{"formula": "EuGa", "sg": "C2/m, #12", "xc": "DFT (PBE)", "density ρ [g/cc]": 7.07, "formation energy ΔEcp relative to the most competing phases [meV/atom]": -10, "cohesive energy [eV/atom]": 2.78, "N(EF) [per eV per atom]": 0.96}